| formula | space group | method | ΔH$_f$ [eV per atom] |
|---|---|---|---|
| potassium lithium copper silicide K$_2$LiCuSi$_4$ | Ama2, No. 40 | r²SCAN | -0.10 |